Computed values

Within r²SCAN+rVV10, MoCl5 adsorbed on a full inhibitor layer of N,N-dimethylaniline (bound by PhNMe2 → C8H10N* + ½ H2; 2.0 per nm²) on clean W(110) (surface cell area 1.48 nm²) (remark: not checked against measurements; the adsorbed precursor is ionized, so this holds only at about one per cell) is found to have an E_ads of the molecule (negative = bound) of -2.79 eV.
Ta((CH3)3CN)(N(CH3)2)3 adsorbed on Si-terminated TaSi2(10-12) was studied in optB88-vdW//rev-vdW-DF2 (remark: the same calculation in rev-vdW-DF2 missed its lab check), where its adsorption energy ΔE_ads (exothermic negative) equals -2.41 eV and its E_f (vs. Ta(s), CH₄(g), NH₃(g), H₂(g)) equals 4.96 eV.
Within r²SCAN, TaPt₃ (Pmmn) (at the r2SCAN equilibrium geometry, lattice constants ordered a < c < b) is found to have a mean Fermi velocity v_F of 4.63 ×10⁵ m/s.
Within BEEF-vdW on rescaled rev-vdW-DF2 geometries, C in place of one Mo atom 4.0 Å below the stepped Mo(321) surface (C relaxes off the site) (remark: the same calculation in rev-vdW-DF2 missed its lab check on pure metals) is found to have an E_sub (C from CH₄(g) − 2 H₂(g), Mo to Mo(s)) of 3.89 eV.
the zirconium silicate model compound Si(OH)₃-OZr(OH)₃ undergoing Si–O cleavage by HF₂⁻ in aqueous medium (explicit solvation by 3 further H2O, 1 mol dm⁻³ etchant, by an associative mechanism) was studied in PBE0-D3(BJ)/SMD//B3LYP-D4 (remark: this method missed its lab check; includes the metal's uptake of water; the metal may hold too few waters; forms with a further bridge, which can be much lower, were left out), where its G(product complex) − G(separated reactants) at 25 °C equals -26.8 kJ mol⁻¹.
O₂ adsorbed on the Ru (10-11) facet was studied in rev-vdW-DF2 (remark: some starts fell apart, so it may be short-lived), where its ΔE_ZPE upon adsorption equals 0.03 eV, its total net Bader charge summed over the adsorbate atoms equals -0.76 e, its work function shift on adsorption at 1 adsorbate per 0.93 nm² equals 0.34 eV and its highest-frequency harmonic mode of the adsorbate equals 638 cm^-1.
zinc blende ZnO with uncompensated vacancies on 2.08% of the O sites (no external stress, supercell composition Zn₄₈O₄₇) was studied in LDA (remark: not checked against measurements), where its energy relative to the wurtzite phase equals 11.2 meV per formula unit.
Within B2GP-PLYP-D3(BJ)//ωB97X-D3(BJ), gaseous Nb(OEt)2⁻ (triplet, anion of: diethoxoniobium) (remark: the singlet is spin-contaminated, so the true gap is probably about twice this; spin-contaminated) is found to have a singlet energy relative to the triplet (without ZPE) of 0.20 eV.
Pd adatom on free-standing single-layer 1T-PtSe₂ with a V_Pt monovacancy was studied in RPBE on r²SCAN+rVV10 geometries (remark: the same calculation in r2SCAN+rVV10 missed its lab check; a much deeper state that heals the lattice may be missing), where its binding strength at the deepest site, measured from the isolated atom (positive if bound) equals 3.50 eV and its lowest-energy-site energy with respect to an adatom on the pristine monolayer equals -1.78 eV.
The etch step (*Si)SiF3 + HF(g) + H2O(g) → *SiH + H2O(g) + SiF4(g) (HF breaking the last Si-Si back bond, with H2O as the proton's relay; once the site has reacted with 2 HF) on Si0.5Ge0.5(100)-(2×1), with one H on each dimer atom (at a site where one Si atom starts bonded to F at 1.58, F at 1.59, F at 1.59, Si at 2.33 Å, 1.22 nm² cell) was studied in ωB97M-V//r²SCAN+rVV10 with a CCSD(T) cluster correction (remark: not checked against measurements; one random arrangement of the alloy), where its co-adsorption energy of both molecules before reaction (negative if bound) equals -0.70 eV, its overall reaction energy, separated reactants to separated products equals -1.58 eV, its energy of the adsorbed product state with respect to the separated reactants equals -2.08 eV and its desorption energy of the two gaseous products together equals 0.50 eV.
a Si dangling bond (backed by three O) near the interface of SiO2 on Si(001) under 1.5% biaxial tension (3.6 Å into the a-SiO₂ from interface 2) was studied in r²SCAN (remark: one site in one model; a lower electronic state wasn't relaxed; the same calculation in HSE06 missed its lab check), where its disproportionation energy U_eff for 2 D^q → D^(q+1) + D^(q−1), q = 0 equals 1.60 eV.
An O atom (bonded to 1 In, 2 Ga and 1 Zn at 1.90 to 2.27 Å) in amorphous In-Ga-Zn oxide (In:Ga:Zn = 5:1:3) (defect-free, quenched sample 2) was studied in HSE06 on r²SCAN geometries (remark: such values missed their lab check; a learned potential made the glass), where its C_Q (e²qQ/h) of ¹⁷O equals 3.15 MHz.
Within ωB97M-V//ωB97X-D3(BJ), gaseous Sn(CH2SiMe3)Cl3 (name: trichloro(trimethylsilylmethyl)tin) is found to have a proportion of C 2p character in the vertically ionised molecular orbital of 56 %, a proportion of Cl 3p character in the vertically ionised molecular orbital of 24 %, a proportion of Si 3p character in the vertically ionised molecular orbital of 7 % and a hole-orbital RMS radius (vertical ionisation) of 2.6 Å.
SiH₄ adsorbed on the clean MgO(100) surface (molecular adsorption, coverage 0.71 nm⁻²) was studied in r²SCAN+rVV10 (remark: not checked against measurements), where its adsorbate binding energy E_b (more negative = stronger binding) equals -0.34 eV.
Within r²SCAN, a C interstitial in monoclinic hafnium(IV) oxide (total magnetic moment 1 μB for q = -3 and 0 μB for q = -4, metastable configuration at q = -3) (remark: one charge is never the lowest (negative U); the same atoms are lower as another defect; such barriers missed their lab check, and real ones can be far lower) is found to have a classical e⁻ capture barrier (CCD curve crossing, q_initial = -3) of 0.01 eV and a Marcus barrier for conduction-band electron capture by the -3 charge state of 0.01 eV.
the aqueous ligand substitution [TeOF(OH)₄]⁻ + HF → [TeOF₂(OH)₃]⁻ + H₂O was studied in ωB97M-V/SMD//B3LYP-D4 with no outer waters (remark: not checked against measurements, and ωB97M-V/SMD's mean absolute error on binding constants is 8.1 log units), where its log_10 K (25 °C) equals 4.9 and its ΔG° of reaction at 25 °C equals -27.9 kJ mol⁻¹.
layered hexagonal (held flat) GaN with Mg on 25% of the cation sites and Ta on 12.5% of the cation sites (stress-free, one quasi-random Ga30Mg12Ta6N48 cell) was studied in r²SCAN+rVV10 (remark: not checked against measurements), where its cell length a equals 3.422 Å and its cell length c equals 4.493 Å.
Within rev-vdW-DF2, Ti-covered TiN(100) surface with N/Ti termination (atomic Ti adlayer) (supercell area of 1.07 nm²) (remark: not checked against measurements; the program warned about an electronic state) is found to have an average formation energy per adsorbate at a coverage of 14.9 nm⁻², relative to bulk Ti of 0.19 eV.
Ruddlesden-Popper Sr4Ti3O10 ((001) film at +3% biaxial strain, space group Aea2, the ideal Ruddlesden-Popper cell's axes a ≤ b, single domain at 0 K and fixed strain) was studied in LDA (remark: the same calculation in r2SCAN+rVV10 missed its lab check; the Ruddlesden-Popper cell can't hold tilts that may lower it; the cell is polar, so this may be a frozen ferroelectric's response), where its secant permittivity along the film normal between ±1 MV/cm equals 25.3, its induced out-of-plane polarisation at a field of 1 MV/cm equals 2.15 μC/cm² and its stored energy density at an out-of-plane field of 1 MV/cm equals 1.08 J/cm³.
Within r²SCAN on HSE06 geometries, a Ni interstitial in 4H-carborundum (4H polytype, charge +2, spin 1, about C3v symmetry, nucleus: C with 4 Si at 1.91 to 1.98 Å and 1 Ni at 2.09 Å, 2.09 Å from the atom with the most spin, mean of 3 alike) (remark: in a test radical the isotropic part was over 25% off the all-electron value) is found to have a carbon-13 contact hyperfine coupling of 18.4 MHz and a b(¹³C) (where A∥ = a + 2b) of 4.24 MHz.
the reaction of the SiO₂ model cluster SiF₃-OSi(OH)₃ with two molecules of HF in water that breaks the Si–O bond (associative route in 1 M pre-associated etchant with 3 extra explicit solvent waters) was studied in ωB97M-V/C-PCM//B3LYP-D4 (remark: this method missed its lab check), where its G(INT3, adduct) − G(separated reactants) at 25 °C equals 7.3 kJ mol⁻¹, its relative Gibbs energy of TS4 (Si-O bond breaking, 25 °C, separated reactants set to zero) equals 15.8 kJ mol⁻¹ and its G(product complex) − G(separated reactants) at 25 °C equals 3.4 kJ mol⁻¹.
One CO2 molecule in low-density SiO₂ glass (single-cell bottleneck, center-to-nearest-atom distance 3.01 Å in the pristine glass, closest approach 3.00 Å between C and O) was studied in r²SCAN on r²SCAN+rVV10 geometries (remark: not checked against measurements; the glass is a bond-switching model; what the saddle joins is unconfirmed; a lower path may be missing; the top is approximate, as no saddle converged), where its permeation barrier (highest point on the lowest-barrier path through the glass, relative to the free gas) equals -0.11 eV and its E_TS − E_min for diffusion (TS: highest point of the easiest path through the glass, min: lowest-energy site) equals 0.10 eV.
Within RPBE on r²SCAN+rVV10 geometries, Sn single atom on defective free-standing 1H-WSe₂ monolayer with one missing W atom (remark: not checked against measurements; a trap on the path costs more to leave; from below, a trap on the path costs more to leave; assumes that the spin changes freely; leaving the opening costs more) is found to have an energy barrier for penetration through the sheet from above, measured from the landing site of 0.96 eV and a penetration barrier from below, relative to the landing site of 0.94 eV.
Within r²SCAN, a Ga atom (bonded to 3 O; to 4 O without the defect; 1.26 Å from the defect) at an O vacancy holding one H (charge -1; as H on metal; the missing O was bonded to 2 Ga and 2 Zn; nearest metals Ga at 1.3 Å, Zn at 1.8 Å, Zn at 2.0 Å, Zn at 3.1 Å and Ga at 3.6 Å) in a-InGaZnO (In:Ga:Zn = 1:3:6) (remark: such values missed their lab check; a learned potential made the glass; metals trap two of the electrons, and in HSE06 such forms are almost never as stable as charge +1; includes a lasting rearrangement of the glass) is found to have a ⁷¹Ga QCC (C_Q) of -31.0 MHz and a quadrupolar asymmetry of 0.41.